Calculated properties

When Au2C4N4PdRb2 (P-1) is calculated with r2SCANh, the ΔE_f is 0.0 eV per atom.